Relaxed structures from a DFT study of Pd on Al's site in YAl3N4 (Cm)

They can include metastable forms and reference structures, such as a clean host or a free molecule. Learned potentials proposed many of the starting structures, and made any amorphous part.

A periodic cell (Al26N36PdY9, charge -1), relaxed in r2SCAN with forces of up to 0.14 eV/Å left:
72
Lattice="0 -9.8123 0 9.1326 0 5.0285 -8.6343 -4.9061 5.0669" pbc="T T T"
Y -0.005 -9.816 0.028
N 0.172 -8.098 1.26
N 0.138 -4.908 1.323
N 0.174 -1.717 1.262
Al 1.849 -8.119 2.051
Al 1.844 -4.906 2.072
Al 1.851 -1.693 2.051
Al -1.313 -8.104 2.358
Al -1.354 -4.907 2.426
Al -1.313 -1.707 2.357
N -1.198 -9.812 3.107
N 4.673 -8.169 3.435
N -1.258 -6.525 3.429
N 4.701 -4.906 3.44
N -1.256 -3.287 3.427
N 4.675 -1.641 3.433
N 1.315 -7.921 3.86
N 1.256 -4.904 3.939
N 1.315 -1.885 3.862
N -4.505 -9.813 4.001
N 7.188 -9.811 3.971
N 7.158 -6.559 3.975
N -4.612 -6.525 3.971
N -4.613 -3.289 3.972
N 7.16 -3.253 3.976
Al -5.446 -11.439 4.506
Pd 0.365 -9.812 4.512
Al -5.448 -8.187 4.508
Al 6.284 -8.179 4.476
Al 0.364 -6.485 4.46
Al -5.518 -4.907 4.494
Al 6.296 -4.906 4.474
Al 0.365 -3.324 4.46
Al 6.286 -1.632 4.473
Y 3.139 -11.438 5.039
Y -2.488 -9.813 4.979
Y 3.135 -8.194 5.038
Y 3.177 -4.911 5.017
Y -2.707 -13.082 5.073
Y -2.708 -6.541 5.076
N -2.549 -11.414 6.39
N 3.391 -9.816 6.416
N -2.549 -8.21 6.391
N 3.358 -6.543 6.371
N -2.577 -4.904 6.426
N 3.358 -3.279 6.371
N -5.779 -11.424 6.505
N -5.779 -8.201 6.507
N 6.02 -8.158 6.489
N 0.097 -6.535 6.549
N -5.838 -4.905 6.526
N 6.016 -4.906 6.493
N 0.097 -3.276 6.549
N 6.023 -1.657 6.487
N 0.142 -9.811 6.899
Al 5.096 -9.812 7.124
Al 5.058 -6.538 7.12
Al 5.057 -3.277 7.121
Al -0.862 -11.443 7.189
Al -0.861 -8.18 7.189
Al -0.871 -4.905 7.177
Al -4.038 -11.426 7.502
Al -4.038 -8.197 7.502
Al 1.905 -6.543 7.513
Al -4.077 -4.905 7.521
Al 1.904 -3.274 7.513
Al 1.941 -9.815 7.564
N 2.103 -11.466 8.508
N 2.102 -8.164 8.509
N 2 -4.908 8.499
Y 0.511 -11.408 10.007
Y 0.513 -8.218 10.009

A periodic cell (Al26N36PdY9, charge -1, atomic moments summing to 1.6 μB), relaxed in r2SCAN with forces of up to 0.16 eV/Å left:
72
Lattice="0 -9.8123 0 9.1326 0 5.0285 -8.6343 -4.9061 5.0669" pbc="T T T"
Y 0.005 -9.811 0.005
N 0.163 -8.129 1.28
N 0.147 -4.906 1.321
N 0.164 -1.681 1.282
Al 1.867 -8.138 2.03
Al 1.866 -1.67 2.032
Al 1.856 -4.905 2.058
Al -1.332 -8.14 2.376
Al -1.339 -4.905 2.43
Al -1.332 -1.667 2.375
N -1.326 -9.809 3.193
N 4.686 -8.182 3.426
N -1.231 -6.535 3.42
N 4.704 -4.907 3.43
N -1.231 -3.272 3.421
N 4.687 -1.633 3.424
N 1.374 -7.972 3.838
N 1.369 -1.828 3.845
N 1.271 -4.902 3.928
N -4.557 -9.813 3.995
N 7.154 -6.565 3.989
N -4.608 -6.529 3.962
N -4.609 -3.284 3.962
N 7.157 -3.249 3.99
Al 0.389 -6.51 4.437
Al 0.387 -3.296 4.441
Al -5.467 -11.446 4.496
Al -5.466 -8.181 4.496
Al 6.288 -8.186 4.475
Al -5.509 -4.908 4.476
Al 6.298 -4.907 4.477
Al 6.288 -1.627 4.473
Pd 0.414 -9.803 4.63
Y 3.181 -11.43 5.048
Y -2.578 -9.81 5.01
Y 3.178 -8.2 5.047
Y 3.187 -4.911 5.015
Y -2.696 -6.55 5.056
Y -2.697 -3.273 5.057
N -2.554 -11.439 6.398
N 3.381 -9.815 6.435
N -2.552 -8.192 6.401
N 3.357 -6.539 6.367
N -2.565 -4.911 6.404
N 3.357 -3.281 6.367
N -5.781 -11.429 6.496
N -5.782 -8.194 6.497
N 6.008 -8.157 6.477
N 0.101 -6.548 6.53
N -5.819 -4.906 6.498
N 6.022 -4.906 6.498
N 0.099 -3.267 6.53
N 6.009 -1.656 6.475
N 0.1 -9.816 6.944
Al 5.1 -9.811 7.136
Al 5.059 -6.538 7.114
Al 5.058 -3.275 7.114
Al -0.881 -11.449 7.21
Al -0.879 -8.18 7.211
Al -0.864 -4.908 7.157
Al -4.042 -11.441 7.504
Al -4.043 -8.186 7.503
Al 1.9 -6.544 7.501
Al -4.061 -4.907 7.504
Al 1.899 -3.273 7.501
Al 1.919 -9.815 7.573
N 2.076 -11.477 8.51
N 2.076 -8.154 8.51
N 2.007 -4.909 8.481
N -1.437 -4.907 9.023
Y 0.503 -11.422 10.031
Y 0.506 -8.2 10.034

A periodic cell (Al26N36PdY9, charge +1, atomic moments summing to 1.6 μB), relaxed in r2SCAN with forces of up to 0.29 eV/Å left:
72
Lattice="0 -9.8123 0 9.1326 0 5.0285 -8.6343 -4.9061 5.0669" pbc="T T T"
N 0.167 -8.14 1.305
N 0.142 -4.905 1.344
N 0.165 -1.667 1.303
Al 1.876 -8.155 2.019
Al 1.871 -1.655 2.022
Al 1.851 -4.902 2.078
Al -1.32 -8.092 2.385
Al -1.352 -4.905 2.438
Al -1.32 -1.717 2.385
N -1.174 -9.81 3.261
N 4.7 -8.167 3.428
N -1.235 -6.527 3.446
N 4.716 -4.907 3.429
N -1.233 -3.282 3.446
N 4.704 -1.644 3.427
N 1.293 -8.033 3.887
N 1.298 -1.775 3.891
N -4.588 -9.812 3.973
N 7.192 -6.552 3.96
N -4.63 -6.533 3.965
N 1.29 -4.905 3.955
N -4.633 -3.28 3.967
N 7.195 -3.262 3.963
Al -5.489 -11.45 4.489
Pd 0.374 -9.809 4.534
Al -5.491 -8.175 4.49
Al 6.313 -8.182 4.462
Al 0.359 -6.481 4.492
Al -5.523 -4.909 4.473
Al 6.314 -4.907 4.467
Al 0.363 -3.329 4.491
Al 6.315 -1.631 4.462
Y -2.643 -9.814 5.004
Y 3.201 -8.178 5.036
Y 3.225 -4.907 5.036
Y 3.202 -1.642 5.035
Y -2.726 -13.088 5.067
Y -2.726 -6.54 5.067
N -2.553 -11.416 6.381
N 3.372 -9.816 6.378
N -2.555 -8.213 6.384
N 3.365 -6.551 6.373
N -2.564 -4.908 6.411
N 3.364 -3.266 6.378
N -5.796 -11.434 6.516
N -5.797 -8.186 6.515
N 6.038 -8.176 6.507
N 0.102 -6.544 6.521
N -5.818 -4.906 6.522
N 6.022 -4.906 6.497
N 0.101 -3.275 6.521
N 6.039 -1.638 6.509
N 0.127 -9.814 6.736
Al 5.074 -9.812 7.114
Al 5.062 -6.537 7.128
Al 5.061 -3.276 7.131
Al -0.875 -11.479 7.179
Al -0.876 -8.152 7.179
Al -0.864 -4.909 7.157
Al -4.036 -11.431 7.504
Al 1.942 -9.815 7.547
Al -4.038 -8.194 7.507
Al 1.897 -6.543 7.499
Al -4.047 -4.906 7.519
Al 1.893 -3.273 7.501
N 2.047 -11.456 8.49
N 2.047 -8.174 8.487
N 1.998 -4.909 8.478
N -1.434 -4.906 9.019
Y 0.516 -11.424 10.055
Y 0.519 -8.196 10.06
Y 0.497 -4.905 10.091

A periodic cell (Al26N36PdY9, charge +1, atomic moments summing to 3.3 μB), relaxed in r2SCAN with forces of up to 0.12 eV/Å left:
72
Lattice="0 -9.8123 0 9.1326 0 5.0285 -8.6343 -4.9061 5.0669" pbc="T T T"
Y -0.003 -9.814 0.033
N 0.15 -4.91 1.336
N 0.188 -8.153 1.358
N 0.189 -1.661 1.358
Al 1.937 -8.156 1.994
Al 1.938 -1.656 1.994
Al 1.866 -4.907 2.067
Al -1.35 -8.127 2.409
Al -1.358 -4.907 2.427
Al -1.351 -1.685 2.408
N -1.318 -9.813 3.272
N 4.682 -8.177 3.444
N -1.232 -6.529 3.434
N 4.719 -4.908 3.425
N -1.232 -3.284 3.432
N 4.681 -1.639 3.444
N 1.288 -8.034 3.826
N 1.288 -1.776 3.828
N 1.287 -4.905 3.941
N -4.595 -9.811 3.969
N 7.196 -6.558 3.964
N -4.629 -6.534 3.952
N -4.63 -3.275 3.951
N 7.198 -3.254 3.967
Al -5.486 -11.445 4.479
Al -5.486 -8.178 4.479
Al 6.304 -8.179 4.469
Al 0.356 -6.475 4.476
Al -5.512 -4.906 4.454
Al 6.322 -4.906 4.461
Al 0.355 -3.336 4.475
Al 6.304 -1.634 4.469
Pd 0.428 -9.811 4.555
Y 3.16 -11.432 5.039
Y -2.648 -9.813 5.04
Y 3.16 -8.191 5.038
Y 3.221 -4.907 5.029
Y -2.717 -6.536 5.06
Y -2.718 -3.281 5.058
N -2.552 -11.447 6.399
N 3.387 -9.812 6.397
N -2.551 -8.181 6.401
N 3.354 -6.553 6.37
N -2.553 -4.908 6.415
N 3.353 -3.259 6.37
N -5.778 -11.432 6.5
N -5.779 -8.193 6.499
N 6.027 -8.163 6.484
N 0.113 -6.543 6.51
N -5.786 -4.906 6.499
N 6.017 -4.906 6.484
N 0.113 -3.271 6.51
N 6.026 -1.648 6.484
N 0.122 -9.814 6.777
Al 5.103 -9.811 7.13
Al 5.059 -6.539 7.115
Al 5.059 -3.272 7.115
Al -0.872 -11.472 7.179
Al -0.871 -8.154 7.181
Al -0.854 -4.907 7.16
Al -4.03 -11.441 7.513
Al -4.031 -8.187 7.513
Al 1.89 -6.54 7.505
Al -4.031 -4.908 7.523
Al 1.889 -3.275 7.504
Al 1.935 -9.813 7.561
N 2.04 -11.46 8.498
N 2.041 -8.165 8.498
N 1.985 -4.907 8.494
N -1.43 -4.906 9.026
Y 0.515 -11.444 10.07
Y 0.517 -8.185 10.074

A periodic cell (Al26N36PdY9, charge +3), relaxed in r2SCAN with forces of up to 0.17 eV/Å left:
72
Lattice="0 -9.8123 0 9.1326 0 5.0285 -8.6343 -4.9061 5.0669" pbc="T T T"
Y -0.044 -9.862 0.121
N 0.141 -4.871 1.276
N 0.203 -8.182 1.404
N 0.343 -1.703 1.536
Al 2.141 -1.615 1.685
Al 1.992 -8.094 1.998
Al 1.852 -4.876 2.022
Al -1.444 -8.079 2.313
Al -1.364 -4.899 2.382
Al -1.331 -1.749 2.418
N -1.633 -9.825 3.028
N 4.715 -8.179 3.397
N -1.194 -6.513 3.375
N 4.738 -4.929 3.396
N -1.225 -3.306 3.513
N 4.506 -1.664 3.491
N 1.589 -7.827 3.81
N -4.701 -9.838 3.89
Pd 0.334 -9.425 3.882
N -4.587 -6.518 3.945
N 1.299 -4.849 3.918
N -4.656 -3.305 3.86
N 7.171 -0.061 3.991
Al 6.303 -8.195 4.445
Al 0.427 -6.525 4.398
Al -5.518 -4.909 4.387
Al 6.33 -4.927 4.443
Al -5.466 -11.545 4.536
Al -5.421 -8.124 4.496
Al 6.205 -1.683 4.484
Al 0.152 -3.665 4.675
Y -8.579 -11.462 5.037
Y 2.79 -11.391 5.01
Y -2.679 -9.839 4.982
Y -2.658 -6.53 5.02
Y 3.241 -4.931 4.996
Y 3.308 -8.226 5.1
Y -2.819 -3.337 5.055
N 0.473 -10.237 5.565
N -2.575 -11.48 6.346
N 3.631 -9.996 6.307
N 3.29 -3.211 6.275
N -2.6 -8.189 6.352
N 5.995 -8.106 6.393
N 3.349 -6.529 6.392
N -5.706 -4.853 6.42
N -2.529 -4.949 6.435
N 6.131 -1.781 6.428
N -5.762 -11.407 6.453
N -5.725 -8.198 6.456
N 0.108 -6.585 6.497
N 6.011 -4.899 6.452
N -0.149 -9.914 6.594
N 0.098 -3.339 6.56
Al 5.025 -3.26 7.018
Al 5.382 -9.886 7.061
Al 5.058 -6.508 7.089
Al -0.989 -11.663 7.227
Al -0.971 -8.069 7.167
Al -0.868 -4.994 7.226
Al -4.036 -11.448 7.497
Al -4.033 -8.197 7.523
Al 1.882 -6.571 7.488
Al -4.012 -4.928 7.545
Al 1.926 -3.317 7.531
Al 2.723 -9.868 7.87
N 2.089 -11.495 8.504
N 2.108 -8.213 8.485
N 1.932 -4.947 8.529
N -1.411 -11.494 9.031
N -1.446 -8.173 8.988
Y 0.528 -8.143 10.038

A periodic cell (Al26N36PdY9, charge -3), relaxed in r2SCAN with forces of up to 0.13 eV/Å left:
72
Lattice="0 -9.8123 0 9.1326 0 5.0285 -8.6343 -4.9061 5.0669" pbc="T T T"
Y -0.029 -9.812 0.104
N 0.147 -8.094 1.339
N 0.107 -4.907 1.314
N 0.146 -1.719 1.335
Al 1.867 -8.117 2.105
Al 1.815 -4.906 2.067
Al 1.863 -1.691 2.102
Al -1.438 -8.103 2.314
Al -1.439 -1.71 2.312
Al -1.359 -4.906 2.455
N -1.791 -9.813 2.853
N 4.683 -8.176 3.395
N -1.281 -6.555 3.444
N -1.282 -3.257 3.442
N 4.681 -1.638 3.393
N 4.691 -4.908 3.456
N 1.499 -7.761 3.884
N 1.159 -4.899 3.923
N 1.48 -2.021 3.884
N 7.184 -9.814 3.995
N 7.148 -6.566 4.014
N -4.622 -6.521 3.966
N -4.625 -3.293 3.963
N 7.147 -3.249 4.013
N -4.425 -9.811 4.116
Pd 0.959 -9.795 4.188
Al -5.419 -11.404 4.515
Al -5.42 -8.221 4.516
Al 6.264 -8.167 4.465
Al 0.359 -6.508 4.464
Al -5.534 -4.907 4.498
Al 6.284 -4.908 4.504
Al 0.358 -3.295 4.464
Al 6.261 -1.649 4.465
Y -2.222 -9.814 5
Y 3.082 -4.917 4.971
Y -2.735 -13.07 5.086
Y 3.241 -11.405 5.117
Y 3.248 -8.223 5.123
Y -2.732 -6.558 5.088
N -2.539 -11.415 6.404
N -2.541 -8.214 6.406
N 5.932 -8.04 6.388
N 3.309 -6.481 6.391
N -2.568 -4.907 6.419
N 3.304 -3.34 6.383
N 5.932 -1.776 6.387
N -5.786 -11.415 6.494
N -5.788 -8.21 6.498
N -5.818 -4.907 6.473
N 6.013 -4.907 6.519
N 3.502 -9.818 6.567
N 0.078 -6.542 6.593
N 0.078 -3.272 6.59
N 0.075 -9.815 7.081
Al 5.012 -6.5 7.108
Al 5.008 -3.314 7.105
Al -0.877 -4.907 7.198
Al -0.874 -11.436 7.256
Al 5.313 -9.814 7.252
Al -0.875 -8.193 7.256
Al -4.051 -11.42 7.489
Al -4.053 -8.208 7.491
Al 1.882 -6.534 7.538
Al -4.094 -4.907 7.5
Al 1.881 -3.281 7.537
Al 1.928 -9.816 7.565
N 2.111 -11.476 8.536
N 2.11 -8.153 8.535
N 1.957 -4.907 8.549
Y 0.516 -11.427 10.02
Y 0.515 -8.199 10.019

A periodic cell (Al26N36PdY9, charge -2, atomic moments summing to 0.9 μB), relaxed in r2SCAN with forces of up to 0.13 eV/Å left:
72
Lattice="0 -9.8123 0 9.1326 0 5.0285 -8.6343 -4.9061 5.0669" pbc="T T T"
Y -0.039 -9.813 0.108
N 0.118 -4.907 1.318
N 0.154 -8.114 1.369
N 0.155 -1.696 1.369
Al 1.872 -8.106 2.107
Al 1.823 -4.905 2.073
Al 1.869 -1.7 2.111
Al -1.44 -8.104 2.327
Al -1.44 -1.707 2.326
Al -1.353 -4.906 2.453
N -1.804 -9.812 2.877
N 4.692 -8.168 3.396
N -1.264 -6.55 3.437
N 4.708 -4.908 3.447
N -1.265 -3.261 3.437
N 4.69 -1.644 3.395
N 1.47 -7.86 3.92
N 1.189 -4.901 3.922
N 1.456 -1.934 3.927
N 7.19 -9.814 3.975
N -4.635 -6.519 3.974
N 7.193 -6.548 3.966
N -4.635 -3.293 3.973
N 7.193 -3.268 3.967
N -4.489 -9.812 4.1
Al 6.286 -8.156 4.444
Al 6.286 -1.661 4.443
Al -5.446 -11.417 4.51
Al -5.446 -8.208 4.512
Al 0.375 -6.515 4.459
Al -5.544 -4.907 4.514
Al 6.309 -4.908 4.482
Al 0.373 -3.293 4.461
Pd 0.745 -9.798 4.607
Y -2.374 -9.808 4.989
Y 3.112 -4.913 4.976
Y -2.727 -13.082 5.072
Y 3.273 -11.424 5.128
Y 3.277 -8.206 5.13
Y -2.725 -6.552 5.074
N -2.543 -11.427 6.392
N -2.543 -8.202 6.397
N 5.944 -8.034 6.374
N 3.316 -6.482 6.397
N -2.571 -4.909 6.414
N 3.313 -3.339 6.393
N 5.945 -1.781 6.373
N -5.796 -11.417 6.507
N 3.517 -9.818 6.541
N -5.799 -8.205 6.51
N -5.843 -4.905 6.538
N 6.023 -4.907 6.506
N 0.091 -6.534 6.558
N 0.089 -3.28 6.559
N 0.116 -9.816 6.862
Al 5.023 -6.493 7.108
Al 5.021 -3.32 7.106
Al -0.857 -11.451 7.193
Al 5.319 -9.813 7.231
Al -0.856 -8.177 7.193
Al -0.872 -4.908 7.179
Al -4.044 -11.422 7.487
Al -4.046 -8.205 7.49
Al 1.876 -6.529 7.532
Al -4.077 -4.906 7.509
Al 1.875 -3.287 7.532
Al 1.959 -9.815 7.55
N 2.08 -11.467 8.518
N 2.079 -8.163 8.519
N 1.951 -4.908 8.557
Y 0.523 -11.442 10.05
Y 0.522 -8.181 10.052

A periodic cell (Al26N36PdY9, atomic moments summing to 0.8 μB), relaxed in r2SCAN with forces of up to 0.13 eV/Å left:
72
Lattice="0 -9.8123 0 9.1326 0 5.0285 -8.6343 -4.9061 5.0669" pbc="T T T"
N 0.16 -8.112 1.263
N 0.141 -4.897 1.328
N 0.168 -1.672 1.279
Al 1.857 -8.138 2.011
Al 1.866 -1.661 2.016
Al 1.849 -4.901 2.065
Al -1.323 -8.106 2.363
Al -1.355 -4.899 2.422
Al -1.324 -1.69 2.362
N -1.224 -9.799 3.194
N 4.684 -8.18 3.427
N -1.24 -6.52 3.423
N 4.705 -4.908 3.422
N -1.236 -3.27 3.423
N 4.688 -1.642 3.42
N 1.31 -7.996 3.843
N 1.272 -4.9 3.94
N 1.323 -1.801 3.859
N -4.568 -9.813 3.982
N 7.161 -6.56 3.96
N -4.619 -6.53 3.959
N -4.617 -3.283 3.96
N 7.169 -3.255 3.964
Al -5.476 -11.451 4.493
Pd 0.389 -9.805 4.533
Al -5.475 -8.177 4.49
Al 6.295 -8.181 4.464
Al 0.363 -6.491 4.457
Al -5.516 -4.907 4.466
Al 6.301 -4.906 4.461
Al 0.367 -3.308 4.466
Al 6.299 -1.63 4.454
Y 3.184 -11.438 5.038
Y -2.595 -9.82 4.985
Y 3.166 -8.194 5.03
Y 3.203 -4.908 5.02
Y -2.706 -6.557 5.059
Y -2.705 -3.276 5.057
N -2.559 -11.427 6.38
N 3.383 -9.813 6.405
N -2.556 -8.219 6.382
N 3.362 -6.552 6.364
N -2.571 -4.916 6.405
N 3.363 -3.272 6.367
N -5.792 -11.431 6.504
N -5.793 -8.19 6.502
N 6.025 -8.166 6.489
N 0.099 -6.548 6.521
N -5.827 -4.902 6.504
N 6.014 -4.904 6.485
N 0.098 -3.271 6.521
N 6.024 -1.641 6.485
N 0.128 -9.819 6.862
Al 5.087 -9.807 7.122
Al 5.062 -6.541 7.117
Al 5.062 -3.274 7.118
Al -0.878 -11.452 7.18
Al -0.874 -8.181 7.184
Al -0.868 -4.909 7.152
Al -4.042 -11.439 7.5
Al -4.044 -8.194 7.498
Al 1.899 -6.548 7.497
Al -4.063 -4.908 7.506
Al 1.899 -3.274 7.497
Al 1.928 -9.817 7.556
N 2.077 -11.47 8.492
N 2.072 -8.166 8.496
N 2.004 -4.912 8.471
N -1.443 -4.907 9.014
Y 0.504 -11.401 10.014
Y 0.509 -8.194 10.028
Y 0.497 -14.71 10.081

A periodic cell (Al26N36PdY9, atomic moments summing to 2.4 μB), relaxed in r2SCAN with forces of up to 0.24 eV/Å left:
72
Lattice="0 -9.8123 0 9.1326 0 5.0285 -8.6343 -4.9061 5.0669" pbc="T T T"
N 0.163 -8.151 1.315
N 0.148 -4.905 1.333
N 0.16 -1.656 1.315
Al 1.88 -8.152 2.029
Al 1.875 -1.659 2.034
Al 1.857 -4.907 2.067
Al -1.338 -8.134 2.398
Al -1.341 -4.906 2.437
Al -1.34 -1.675 2.398
N -1.32 -9.811 3.274
N 4.706 -8.179 3.421
N -1.228 -6.535 3.431
N 4.712 -4.907 3.428
N -1.228 -3.275 3.429
N 4.706 -1.636 3.42
N 1.366 -8 3.87
N 1.284 -4.905 3.937
N 1.367 -1.81 3.874
N -4.598 -9.812 3.976
N 7.187 -6.554 3.971
N -4.624 -6.533 3.961
N -4.622 -3.28 3.961
N 7.188 -3.26 3.972
Al -5.488 -11.45 4.487
Al -5.49 -8.176 4.489
Al 6.31 -8.183 4.464
Al 0.381 -6.499 4.46
Al -5.517 -4.907 4.472
Al 6.312 -4.907 4.47
Al 0.382 -3.311 4.46
Al 6.311 -1.631 4.462
Pd 0.407 -9.803 4.571
Y 3.215 -11.442 5.046
Y -2.66 -9.811 5.033
Y 3.214 -8.18 5.044
Y 3.203 -4.913 5.026
Y -2.707 -13.08 5.056
Y -2.708 -6.554 5.056
Y -8.63 -4.905 5.067
N -2.554 -11.442 6.397
N 3.367 -9.812 6.406
N -2.554 -8.189 6.399
N 3.359 -6.54 6.377
N -2.559 -4.91 6.398
N 3.359 -3.277 6.375
N -5.789 -11.434 6.502
N -5.793 -8.19 6.503
N 6.019 -8.167 6.483
N 0.105 -6.545 6.517
N -5.812 -4.906 6.508
N 6.025 -4.905 6.498
N 0.105 -3.269 6.518
N 6.017 -1.644 6.481
N 0.101 -9.815 6.788
Al 5.083 -9.813 7.129
Al 5.061 -6.537 7.119
Al -0.859 -4.907 7.148
Al 5.06 -3.273 7.118
Al -0.877 -11.471 7.188
Al -0.876 -8.158 7.188
Al -4.039 -11.441 7.506
Al -4.041 -8.185 7.504
Al 1.891 -6.543 7.5
Al -4.045 -4.908 7.504
Al 1.892 -3.273 7.499
Al 1.922 -9.814 7.555
N 2.042 -11.464 8.499
N 2.043 -8.165 8.498
N 2 -4.908 8.48
N -1.429 -4.906 9.014
Y 0.51 -11.436 10.065
Y 0.511 -8.186 10.065

A periodic cell (Al26N36PdY9, charge +2, atomic moments summing to 0.7 μB), relaxed in r2SCAN with forces of up to 0.50 eV/Å left:
72
Lattice="0 -9.8123 0 9.1326 0 5.0285 -8.6343 -4.9061 5.0669" pbc="T T T"
Y -0.05 -9.848 0.105
N 0.187 -8.149 1.34
N 0.132 -4.864 1.262
N 0.331 -1.69 1.518
Al 2.126 -1.601 1.72
Al 1.952 -8.091 2.001
Al 1.838 -4.877 2.021
Al -1.419 -8.077 2.306
Al -1.362 -4.902 2.377
Al -1.334 -1.754 2.406
N -1.692 -9.83 2.985
N 4.694 -8.183 3.412
N -1.191 -6.514 3.377
N 4.723 -4.931 3.392
N -1.215 -3.307 3.506
N 4.492 -1.66 3.489
N 1.578 -7.838 3.803
N -4.686 -9.833 3.928
Pd 0.361 -9.536 3.886
N -4.581 -6.514 3.949
N 1.284 -4.856 3.914
N -4.658 -3.304 3.858
N 7.159 -0.06 3.991
Al 6.291 -8.185 4.441
Al 0.428 -6.547 4.399
Al -5.52 -4.908 4.389
Al 6.318 -4.926 4.436
Al -5.457 -11.537 4.549
Al -5.411 -8.125 4.516
Al 6.195 -1.69 4.48
Al 0.164 -3.648 4.672
Y -2.627 -9.841 4.996
Y -2.651 -6.543 5.025
Y 3.223 -4.935 4.988
Y -2.816 -3.363 5.038
Y 2.782 -11.36 5.058
Y 3.277 -8.244 5.113
N 0.705 -10.158 5.714
N -2.636 -11.511 6.328
N 3.727 -9.996 6.331
N 3.283 -3.226 6.276
N -2.608 -8.193 6.363
N 6.017 -8.081 6.386
N 3.348 -6.533 6.389
N -2.545 -4.96 6.438
N -5.718 -4.849 6.409
N 6.143 -1.812 6.414
N -5.785 -11.405 6.461
N -5.742 -8.187 6.471
N 0.102 -6.585 6.502
N 6.008 -4.905 6.452
N -0.193 -9.907 6.621
N 0.08 -3.335 6.558
Al 5.02 -3.264 7.009
Al 5.469 -9.882 7.091
Al 5.06 -6.515 7.083
Al -1.013 -11.611 7.18
Al -0.95 -8.119 7.161
Al -0.88 -4.993 7.225
Al -4.07 -11.46 7.497
Al -4.047 -8.193 7.526
Al 1.881 -6.575 7.487
Al -4.029 -4.926 7.548
Al 1.92 -3.313 7.53
Al 2.763 -9.863 7.86
N 2.112 -11.489 8.495
N 2.128 -8.212 8.489
N 1.932 -4.949 8.522
N -1.436 -11.486 8.999
N -1.454 -8.177 8.987
Y 0.538 -11.438 10.013
Y 0.528 -8.132 10.026

A periodic cell (Al26N36PdY9, charge -1), relaxed in r2SCAN with forces of up to 0.21 eV/Å left:
72
Lattice="0 -9.8123 0 9.1326 0 5.0285 -8.6343 -4.9061 5.0669" pbc="T T T"
Y 0.126 -9.815 0.133
N 0.06 -8.075 1.364
N 0.114 -4.91 1.386
N 0.061 -1.744 1.363
Al 1.777 -8.143 2.069
Al 1.83 -4.908 2.097
Al 1.779 -1.671 2.068
Al -1.387 -8.141 2.473
Al -1.365 -4.91 2.497
Al -1.385 -1.675 2.473
N -1.182 -9.815 3.4
N 4.811 -7.989 3.442
N 4.728 -4.906 3.423
N 4.812 -1.824 3.44
N -1.271 -6.532 3.527
N -1.271 -3.286 3.526
N -4.639 -9.815 3.945
N 1.286 -8.163 3.948
N 1.284 -1.651 3.946
N -4.639 -6.529 3.981
N 1.282 -4.906 3.971
N -4.638 -3.29 3.981
N 7.327 -9.814 4.056
Al 0.414 -9.814 4.447
Al 6.395 -8.173 4.437
Al -5.581 -4.907 4.448
Al 6.344 -4.906 4.444
Al 6.396 -1.642 4.438
Al -5.512 -11.452 4.472
Al -5.512 -8.178 4.47
Al 0.389 -6.545 4.495
Al 0.387 -3.27 4.494
Y -2.686 -9.81 4.975
Y 3.273 -8.174 4.956
Y 3.233 -4.912 5.034
Y 3.269 -1.646 4.955
Y -2.738 -13.142 5.194
Y -2.742 -6.483 5.193
N 3.372 -9.818 6.323
N -6.249 -4.906 6.347
N -2.537 -11.403 6.359
N -2.538 -8.22 6.358
N 3.374 -6.564 6.361
N 3.375 -3.256 6.36
N -5.833 -11.436 6.512
N 0.136 -9.814 6.488
N -5.832 -8.192 6.512
N 6.014 -8.171 6.515
N 0.149 -6.569 6.519
N 6.023 -4.909 6.502
N 0.147 -3.246 6.516
N 6.016 -1.646 6.517
N -2.357 -4.906 6.615
Al -0.836 -11.429 7.123
Al 5.055 -9.815 7.098
Al -0.837 -8.197 7.121
Al 5.063 -6.548 7.139
Al 5.064 -3.27 7.135
Pd -4.237 -4.912 7.324
Al -0.674 -4.908 7.277
Al -4.029 -11.392 7.477
Al 1.913 -9.816 7.455
Al -4.028 -8.236 7.476
Al 1.899 -6.57 7.465
Al 1.899 -3.249 7.467
N 1.948 -4.91 8.413
N 2.03 -11.441 8.461
N 2.029 -8.191 8.461
N -1.371 -11.418 8.99
N -1.371 -8.207 8.989
Y 0.528 -11.416 10.074
Y 0.527 -8.217 10.074

A periodic cell (Al26N36PdY9, charge -1, atomic moments summing to 1.6 μB), relaxed in r2SCAN with forces of up to 0.23 eV/Å left:
72
Lattice="0 -9.8123 0 9.1326 0 5.0285 -8.6343 -4.9061 5.0669" pbc="T T T"
Y 0.134 -0.007 0.084
N 0.058 -8.104 1.35
N 0.058 -1.725 1.349
N 0.139 -4.914 1.382
Al 1.773 -8.159 2.057
Al 1.85 -4.909 2.105
Al 1.774 -1.663 2.056
Al -1.376 -8.158 2.478
Al -1.346 -4.912 2.49
Al -1.375 -1.663 2.477
N -1.193 -9.817 3.427
N 4.728 -4.906 3.432
N 4.83 -8.028 3.505
N -1.25 -6.538 3.502
N -1.247 -3.285 3.5
N 4.821 -1.778 3.499
N 1.277 -8.173 3.935
N 1.277 -1.643 3.933
N -4.635 -9.815 3.962
N -4.641 -6.534 3.961
N 1.291 -4.909 3.975
N -4.643 -3.287 3.963
Al -5.577 -4.911 4.41
Al -5.511 -11.456 4.472
Al 0.408 -9.815 4.458
Al -5.511 -8.175 4.472
Al 6.404 -8.183 4.48
Al 0.391 -6.548 4.489
Al 6.344 -4.906 4.455
Al 0.392 -3.271 4.488
Al 6.401 -1.627 4.476
Y -2.695 -9.808 5.018
Y 3.253 -8.193 4.971
Y 3.236 -4.91 5.041
Y 3.248 -1.627 4.972
Y -8.605 -11.425 5.05
Y -2.735 -6.485 5.145
Y -2.733 -3.32 5.14
N -6.242 -4.915 6.276
N -2.54 -11.42 6.377
N 3.374 -9.815 6.352
N -2.542 -8.198 6.379
N 3.376 -6.571 6.356
N 3.377 -3.249 6.357
N -5.816 -11.455 6.526
N 0.129 -9.813 6.5
N -5.816 -8.179 6.525
N 6.03 -8.178 6.531
N 0.145 -6.572 6.511
N -2.388 -4.9 6.496
N 6.031 -4.909 6.5
N 0.147 -3.241 6.509
N 6.028 -1.639 6.531
Al -0.839 -11.439 7.13
Al 5.062 -9.815 7.116
Al -0.84 -8.185 7.131
Al 5.067 -6.554 7.128
Al 5.068 -3.265 7.127
Al -0.728 -4.905 7.228
Pd -4.324 -4.893 7.397
Al -4.012 -11.417 7.503
Al 1.906 -9.813 7.468
Al -4.015 -8.207 7.503
Al 1.891 -6.567 7.457
Al 1.892 -3.25 7.459
N 1.962 -4.909 8.382
N 2.026 -11.444 8.465
N 2.025 -8.185 8.468
N -1.377 -11.421 9.003
N -1.383 -8.2 9.003
N -1.316 -4.906 9.092
Y 0.522 -8.218 10.078
